Relaxed structures from a DFT study of interstitial Li at the P core of the 90° Shockley partial in GaP (F-43m)

They can include metastable forms and reference structures, such as a clean host or a free molecule. Learned potentials proposed many of the starting structures, and made any amorphous part.

The defect in the dipole's cell (Ga288LiP288, charge -1), relaxed in r2SCAN:
577
Lattice="18.8726 -18.9398 0.0166 21.1277 18.9398 -0.0294 0 0 15.4207" pbc="T T T"
Ga 21.843 -15.375 0.011
P 21.749 -13.012 0.009
Ga 17.304 -12.222 0.009
P 10.556 -9.865 0.017
P 17.275 -9.857 0.009
P 23.922 -9.836 0.006
Ga 19.507 -9.071 0.009
P 19.542 -6.71 0.012
P 26.161 -6.712 0.011
Ga 8.265 -5.872 0.015
Ga 15.1 -5.903 0.003
Ga 21.771 -5.916 0.011
Ga 28.377 -5.948 0.025
P 21.883 -3.556 0.016
P 28.433 -3.596 0.031
P 8.176 -3.513 0.012
P 15.223 -3.543 0.001
Ga 3.656 -2.75 0.009
Ga 17.494 -2.761 0.008
Ga 24.111 -2.757 0.005
P 17.822 -0.411 0.009
P 24.406 -0.405 0.012
Ga 1.06 0.4 0.011
Ga 7.592 0.395 0.048
Ga 20.052 0.397 0
P 27.06 2.701 0.019
P 34.08 2.709 0
P 20.327 2.755 0.007
P 13.809 2.886 -0.004
Ga 16.001 3.604 0.005
Ga 22.567 3.551 0.015
P 29.428 5.834 0.034
P 16.071 5.946 0.007
P 22.671 5.918 0.004
Ga 18.273 6.722 0.002
Ga 31.673 6.676 -0.006
P 11.666 9.058 -0.012
P 18.294 9.074 -0.001
P 24.953 9.081 -0.001
Ga 13.876 9.817 0.02
Ga 20.5 9.871 -0.006
Ga 27.191 9.873 0.013
P 20.464 12.229 -0.017
P 27.164 12.239 -0.01
Ga 16.049 12.948 -0.013
Ga 22.675 13.025 -0.016
Ga 18.128 16.149 -0.024
P 3.306 -0.397 0.066
Ga 29.377 3.42 0.064
Ga 24.894 6.722 0.052
P 13.854 12.16 0.051
Ga 30.651 -2.901 0.184
Ga 13.383 0.588 0.237
P 31.224 -0.608 0.68
Ga 11.159 0.588 1.297
P 33.298 -0.6 1.611
P 11.77 -3.428 1.79
P 10.549 2.832 1.828
P 16.326 -16.171 1.928
Ga 18.541 -15.369 1.936
P 18.429 -13.011 1.934
P 25.04 -12.979 1.916
Ga 13.909 -12.257 1.935
Ga 20.646 -12.222 1.935
P 13.907 -9.869 1.932
P 20.613 -9.863 1.935
P 27.218 -9.857 1.92
Ga 16.154 -9.071 1.938
Ga 22.828 -9.066 1.936
Ga 29.44 -9.135 1.931
Ga 9.44 -9.026 1.948
P 29.432 -6.805 1.938
P 16.192 -6.699 1.944
P 22.857 -6.71 1.937
P 9.45 -6.63 1.936
Ga 18.441 -5.918 1.942
Ga 25.075 -5.931 1.935
Ga 11.711 -5.814 1.874
P 25.161 -3.573 1.935
P 4.827 -3.525 1.944
Ga 33.745 -2.916 1.909
Ga 20.808 -2.755 1.942
Ga 27.378 -2.811 1.945
Ga 14.123 -2.699 1.909
P 21.085 -0.397 1.949
P 27.631 -0.449 1.884
Ga 23.329 0.405 1.922
Ga 37.79 0.412 1.897
P 4.071 2.765 1.92
P 17.037 2.754 1.933
P 23.673 2.759 1.94
Ga 32.825 3.423 1.914
Ga 25.955 3.524 1.943
Ga 6.24 3.614 1.891
Ga 19.249 3.552 1.938
Ga 12.712 3.672 1.902
P 32.788 5.833 1.913
P 19.355 5.914 1.93
P 26.046 5.901 1.943
P 12.76 5.999 1.927
Ga 8.367 6.746 1.877
Ga 14.977 6.714 1.933
Ga 21.571 6.718 1.935
P 14.985 9.054 1.942
P 21.61 9.08 1.924
P 28.334 9.065 1.933
Ga 17.186 9.843 1.929
Ga 23.832 9.881 1.928
P 17.153 12.193 1.921
P 23.811 12.244 1.915
Ga 19.347 13.002 1.914
Ga 26.039 13.052 1.92
P 19.245 15.358 1.899
Ga 21.433 16.17 1.9
P 21.134 18.531 1.908
Ga 31.63 -6.057 2.022
P 18.561 -3.554 1.95
Ga 7.059 -2.679 1.978
P 14.629 -0.384 1.983
Ga 4.452 0.41 1.978
Ga 16.826 0.39 1.962
P 30.473 2.634 2.04
Ga 28.307 6.671 1.958
P 31.588 -3.724 2.135
P 6.738 -0.325 2.1
Ga 29.814 0.332 2.31
P 11.312 -0.348 3.525
P 36.612 -0.413 3.742
Ga 34.307 0.377 3.66
P 12.812 -6.633 3.834
Ga 10.756 -2.64 3.771
Ga 1.086 0.406 3.844
Ga 26.591 0.367 3.787
P 34.049 2.731 3.815
P 13.738 2.765 3.819
P 7.279 2.89 3.84
Ga 36.296 3.547 3.815
Ga 9.476 3.661 3.773
P 9.464 5.998 3.799
Ga 31.675 6.676 3.846
Ga 27.214 9.909 3.85
P 20.46 12.215 3.842
P 27.219 12.296 3.841
Ga 22.669 13.015 3.84
P 22.559 15.372 3.829
Ga 18.126 16.17 3.811
P 19.65 -16.174 3.863
Ga 21.855 -15.375 3.868
P 15.067 -13.026 3.857
P 21.745 -13.019 3.863
Ga 17.302 -12.231 3.86
Ga 23.949 -12.226 3.858
P 10.558 -9.866 3.868
P 17.278 -9.865 3.861
P 23.908 -9.875 3.861
Ga 19.509 -9.077 3.862
Ga 26.117 -9.108 3.853
Ga 12.793 -9.026 3.852
P 26.116 -6.771 3.862
P 19.547 -6.714 3.864
Ga 28.338 -6.087 3.865
Ga 15.08 -5.875 3.87
Ga 21.774 -5.917 3.864
Ga 8.338 -5.766 3.869
P 28.321 -3.769 3.858
P 21.889 -3.557 3.865
P 34.845 -3.621 3.851
P 15.174 -3.505 3.882
P 8.358 -3.355 3.874
Ga 3.637 -2.76 3.862
Ga 24.116 -2.768 3.86
Ga 17.465 -2.744 3.877
P 3.31 -0.402 3.865
P 17.801 -0.394 3.934
P 24.372 -0.408 3.856
Ga 13.523 0.386 3.893
Ga 20.046 0.401 3.899
P 27.063 2.711 3.885
P 20.334 2.76 3.867
Ga 15.947 3.538 3.854
Ga 22.573 3.561 3.862
P 16.044 5.897 3.857
P 22.686 5.929 3.858
P 29.423 5.852 3.904
Ga 11.67 6.747 3.853
Ga 18.252 6.691 3.857
Ga 24.924 6.725 3.857
P 18.285 9.048 3.852
P 11.664 9.079 3.859
P 24.972 9.098 3.85
Ga 13.886 9.798 3.876
Ga 20.491 9.856 3.851
P 13.874 12.13 3.905
Ga 16.049 12.962 3.85
Ga 29.395 3.454 3.961
Ga 30.445 -2.931 4.062
Ga 7.729 0.585 4.1
P 29.868 -0.622 4.593
Ga 9.946 0.58 5.167
P 27.817 -0.604 5.546
P 33.454 -0.467 5.628
Ga 37.728 0.397 5.692
P 10.518 2.826 5.684
Ga 8.371 6.738 5.743
P 19.239 15.371 5.744
P 21.122 18.542 5.729
P 16.299 -16.179 5.776
Ga 18.524 -15.382 5.787
P 18.419 -13.02 5.79
P 25.038 -12.978 5.799
Ga 13.948 -12.217 5.784
Ga 20.639 -12.231 5.792
P 20.606 -9.869 5.792
P 27.22 -9.859 5.782
P 13.927 -9.842 5.776
Ga 16.17 -9.061 5.787
Ga 22.821 -9.075 5.788
Ga 29.436 -9.115 5.806
Ga 9.442 -9.025 5.793
P 29.43 -6.78 5.814
P 16.208 -6.696 5.785
P 22.848 -6.72 5.793
P 9.449 -6.631 5.795
Ga 31.641 -6.054 5.84
Ga 25.067 -5.957 5.793
Ga 18.454 -5.915 5.792
Ga 11.708 -5.815 5.781
P 4.804 -3.551 5.783
P 18.581 -3.555 5.792
P 25.136 -3.604 5.796
P 11.758 -3.426 5.781
Ga 27.351 -2.913 5.776
Ga 20.829 -2.756 5.797
Ga 33.735 -2.833 5.76
Ga 7.021 -2.694 5.783
Ga 14.08 -2.677 5.831
P 21.141 -0.402 5.807
Ga 4.298 0.402 5.822
Ga 23.373 0.409 5.798
P 4.064 2.769 5.785
P 17.015 2.754 5.793
P 23.671 2.766 5.791
Ga 19.24 3.544 5.789
Ga 25.937 3.543 5.78
Ga 32.919 3.531 5.785
Ga 6.243 3.615 5.79
Ga 12.719 3.579 5.754
P 12.748 5.933 5.769
P 19.349 5.91 5.787
P 26.042 5.916 5.783
P 32.844 5.905 5.767
Ga 14.962 6.683 5.785
Ga 21.568 6.71 5.781
Ga 28.294 6.71 5.797
P 14.984 9.025 5.795
P 21.607 9.073 5.779
P 28.328 9.09 5.782
Ga 17.183 9.829 5.777
Ga 23.83 9.87 5.773
P 17.157 12.18 5.768
P 23.803 12.231 5.768
Ga 19.345 13.009 5.763
Ga 26.029 13.032 5.763
Ga 21.43 16.179 5.752
P 31.612 -3.718 5.899
P 6.484 -0.381 5.858
Ga 16.668 0.401 5.853
P 30.683 2.694 5.888
P 14.375 -0.325 5.953
Ga 31.309 0.384 6.133
P 9.795 -0.371 7.375
Ga 34.525 0.343 7.549
Ga 10.402 -2.663 7.619
P 36.745 -0.423 7.65
Ga 26.848 0.369 7.644
Ga 9.491 3.632 7.629
P 19.637 -16.176 7.718
Ga 21.842 -15.376 7.723
P 15.072 -13.018 7.715
P 21.748 -13.013 7.72
Ga 17.304 -12.224 7.721
Ga 23.944 -12.185 7.715
P 10.562 -9.854 7.723
P 17.278 -9.857 7.72
P 23.921 -9.836 7.717
Ga 19.51 -9.07 7.721
Ga 26.138 -9.064 7.709
Ga 12.807 -9.047 7.708
P 12.843 -6.67 7.688
P 19.549 -6.706 7.724
P 26.161 -6.712 7.722
Ga 28.381 -5.956 7.74
Ga 8.266 -5.871 7.723
Ga 15.104 -5.899 7.715
Ga 21.78 -5.913 7.725
P 28.441 -3.593 7.737
P 34.841 -3.645 7.677
P 8.176 -3.512 7.723
P 15.229 -3.539 7.713
P 21.903 -3.549 7.727
Ga 3.655 -2.75 7.72
Ga 17.5 -2.757 7.723
Ga 24.14 -2.759 7.728
P 17.833 -0.408 7.726
P 24.539 -0.408 7.658
Ga 1.052 0.4 7.722
Ga 20.069 0.397 7.722
P 27.113 2.727 7.671
P 34.077 2.7 7.691
P 7.331 2.778 7.697
P 20.33 2.757 7.719
P 13.808 2.887 7.709
Ga 15.999 3.607 7.719
Ga 22.57 3.553 7.714
Ga 36.298 3.553 7.69
P 16.069 5.948 7.72
P 22.672 5.919 7.716
P 29.438 5.872 7.707
P 9.459 5.972 7.666
Ga 11.668 6.719 7.695
Ga 18.271 6.725 7.713
Ga 24.896 6.721 7.677
Ga 31.688 6.693 7.695
P 11.663 9.056 7.709
P 18.292 9.076 7.711
P 24.954 9.081 7.709
Ga 13.883 9.79 7.719
Ga 20.498 9.874 7.703
Ga 27.191 9.876 7.706
P 13.867 12.123 7.738
P 20.463 12.232 7.696
P 27.164 12.241 7.7
Ga 16.049 12.948 7.689
Ga 22.674 13.027 7.694
P 22.568 15.385 7.683
Ga 18.127 16.15 7.674
P 3.3 -0.397 7.776
Ga 7.593 0.395 7.761
Ga 29.421 3.48 7.763
Ga 30.673 -2.912 7.881
Ga 13.38 0.589 7.951
P 31.267 -0.613 8.296
Ga 11.158 0.588 9.01
P 33.313 -0.604 9.318
P 11.772 -3.426 9.501
P 10.548 2.833 9.54
P 16.316 -16.176 9.639
Ga 18.532 -15.373 9.647
P 18.426 -13.013 9.646
P 25.039 -12.977 9.628
Ga 13.918 -12.256 9.645
Ga 20.645 -12.222 9.647
P 13.912 -9.867 9.641
P 20.617 -9.861 9.647
P 27.215 -9.853 9.634
Ga 16.158 -9.069 9.649
Ga 22.832 -9.06 9.649
Ga 29.43 -9.12 9.65
P 9.453 -6.626 9.647
Ga 11.715 -5.811 9.584
Ga 33.745 -2.922 9.612
Ga 14.124 -2.697 9.619
P 21.158 -0.398 9.643
P 27.714 -0.437 9.644
Ga 23.441 0.382 9.62
Ga 37.752 0.402 9.603
P 23.686 2.748 9.636
P 4.069 2.766 9.632
P 17.038 2.758 9.645
Ga 32.832 3.414 9.62
Ga 25.962 3.466 9.611
Ga 6.238 3.616 9.602
Ga 19.251 3.555 9.647
Ga 12.711 3.673 9.614
P 32.798 5.831 9.612
P 19.353 5.917 9.641
P 26.041 5.902 9.613
P 12.76 6 9.64
Ga 8.365 6.749 9.59
Ga 14.976 6.717 9.647
Ga 21.567 6.722 9.639
Ga 28.342 6.711 9.621
P 21.608 9.083 9.635
P 28.337 9.087 9.639
Ga 17.182 9.85 9.639
Ga 23.828 9.884 9.631
P 17.146 12.201 9.632
P 23.809 12.246 9.625
Ga 19.34 13.007 9.623
Ga 26.038 13.051 9.63
P 19.233 15.363 9.608
Ga 21.422 16.172 9.608
P 21.11 18.532 9.61
Ga 9.451 -9.019 9.654
P 29.424 -6.788 9.664
P 16.199 -6.696 9.655
P 22.868 -6.703 9.65
Ga 31.644 -6.105 9.697
Ga 18.449 -5.914 9.654
Ga 25.087 -5.918 9.652
P 25.193 -3.559 9.656
P 4.825 -3.525 9.656
P 18.577 -3.549 9.66
Ga 20.831 -2.752 9.656
Ga 27.421 -2.798 9.678
Ga 7.057 -2.679 9.689
P 14.631 -0.382 9.693
Ga 4.447 0.41 9.689
Ga 16.828 0.393 9.672
P 30.489 2.656 9.705
P 14.983 9.056 9.657
P 31.62 -3.803 9.785
P 6.734 -0.325 9.811
Ga 29.908 0.337 9.939
P 11.312 -0.348 11.235
Ga 34.255 0.335 11.41
P 12.815 -6.631 11.544
Ga 10.756 -2.64 11.481
P 36.604 -0.412 11.469
Ga 1.07 0.404 11.549
P 34.027 2.705 11.531
P 13.739 2.765 11.529
Ga 36.274 3.529 11.529
Ga 9.475 3.663 11.484
P 9.465 6.001 11.51
P 22.552 15.374 11.539
Ga 18.118 16.179 11.525
P 19.647 -16.173 11.572
Ga 21.852 -15.372 11.578
P 15.061 -13.038 11.569
P 21.748 -13.014 11.574
Ga 17.296 -12.236 11.572
Ga 23.953 -12.214 11.57
P 10.562 -9.861 11.579
P 17.278 -9.869 11.572
P 23.92 -9.859 11.573
Ga 19.51 -9.076 11.574
Ga 26.128 -9.077 11.567
Ga 12.801 -9.024 11.562
P 19.553 -6.713 11.575
P 26.143 -6.733 11.579
Ga 28.354 -5.98 11.591
Ga 15.084 -5.873 11.579
Ga 21.782 -5.912 11.578
Ga 8.339 -5.767 11.581
P 21.909 -3.553 11.579
P 28.386 -3.648 11.616
P 34.834 -3.611 11.57
P 15.178 -3.504 11.589
P 8.358 -3.356 11.584
Ga 3.631 -2.76 11.572
Ga 24.145 -2.763 11.593
Ga 17.471 -2.742 11.582
P 3.3 -0.402 11.571
P 17.819 -0.394 11.631
P 24.449 -0.409 11.58
Ga 13.523 0.387 11.602
Ga 20.073 0.396 11.587
P 27.083 2.676 11.605
P 20.343 2.757 11.57
P 7.279 2.891 11.55
Ga 15.947 3.543 11.566
Ga 22.585 3.549 11.568
Li 27.165 5.078 11.582
P 16.042 5.903 11.572
P 22.677 5.921 11.563
P 29.457 5.859 11.617
Ga 18.251 6.696 11.568
Ga 24.888 6.748 11.563
Ga 31.731 6.687 11.557
Ga 11.669 6.753 11.564
P 11.663 9.086 11.57
P 18.28 9.053 11.563
P 24.971 9.108 11.557
Ga 13.885 9.809 11.593
Ga 20.487 9.86 11.561
Ga 27.217 9.91 11.564
P 13.866 12.139 11.62
P 20.453 12.219 11.552
P 27.219 12.295 11.553
Ga 16.04 12.976 11.562
Ga 22.664 13.017 11.55
Ga 30.568 -2.878 11.686
P 30.997 -0.632 11.677
Ga 26.733 0.272 11.679
Ga 29.457 3.401 11.676
Ga 7.729 0.586 11.809
Ga 9.946 0.581 12.877
Ga 37.729 0.391 13.407
P 10.518 2.827 13.394
P 21.125 18.542 13.445
P 16.294 -16.183 13.489
Ga 18.519 -15.384 13.497
P 18.419 -13.02 13.501
P 25.04 -12.974 13.509
Ga 13.94 -12.23 13.496
Ga 20.64 -12.228 13.502
P 13.922 -9.852 13.487
P 20.611 -9.865 13.503
P 27.223 -9.85 13.491
Ga 16.166 -9.066 13.497
Ga 22.827 -9.063 13.498
Ga 29.435 -9.095 13.511
Ga 9.448 -9.025 13.511
P 29.433 -6.759 13.521
P 16.205 -6.7 13.494
P 22.862 -6.707 13.506
P 9.45 -6.632 13.506
Ga 18.451 -5.918 13.5
Ga 25.081 -5.919 13.507
Ga 11.71 -5.816 13.491
P 4.802 -3.552 13.491
P 18.577 -3.559 13.498
P 25.189 -3.57 13.522
P 11.759 -3.426 13.49
Ga 20.825 -2.76 13.501
Ga 33.743 -2.806 13.495
Ga 7.019 -2.694 13.492
Ga 14.082 -2.678 13.538
Ga 27.391 -2.718 13.528
P 27.922 -0.453 13.538
P 33.503 -0.451 13.46
P 21.133 -0.406 13.506
Ga 4.295 0.402 13.528
Ga 23.368 0.389 13.499
P 4.064 2.77 13.493
P 17.018 2.753 13.498
P 23.661 2.754 13.505
Ga 19.245 3.542 13.494
Ga 25.924 3.505 13.549
Ga 32.896 3.487 13.501
Ga 6.242 3.618 13.499
Ga 12.72 3.579 13.463
P 12.749 5.934 13.476
P 19.35 5.908 13.494
P 26.023 5.928 13.526
P 32.834 5.876 13.491
Ga 8.372 6.745 13.452
Ga 14.96 6.694 13.501
Ga 21.567 6.71 13.494
P 14.978 9.04 13.515
P 21.606 9.072 13.487
P 28.331 9.095 13.501
Ga 17.18 9.835 13.49
Ga 23.826 9.87 13.489
P 17.151 12.185 13.48
P 23.801 12.231 13.476
Ga 19.339 13.012 13.477
Ga 26.028 13.031 13.476
P 19.232 15.372 13.458
Ga 21.424 16.179 13.465
Ga 31.64 -6.018 13.561
P 31.613 -3.688 13.615
P 6.482 -0.381 13.566
Ga 16.674 0.4 13.552
P 30.656 2.638 13.617
Ga 28.326 6.725 13.562
P 14.379 -0.326 13.658
Ga 31.197 0.292 13.773
P 9.794 -0.371 15.083
Ga 10.402 -2.664 15.328
Ga 26.675 0.33 15.308
Ga 34.581 0.371 15.31
Ga 9.492 3.633 15.337
P 19.639 -16.175 15.427
P 15.071 -13.015 15.428
Ga 23.945 -12.184 15.424
Ga 12.801 -9.055 15.418
Ga 26.138 -9.062 15.418
P 12.839 -6.676 15.399
P 34.843 -3.65 15.402
P 36.78 -0.422 15.39
P 7.332 2.779 15.405
Ga 36.3 3.56 15.402
P 9.461 5.974 15.373
Ga 11.671 6.72 15.4
P 22.57 15.383 15.392
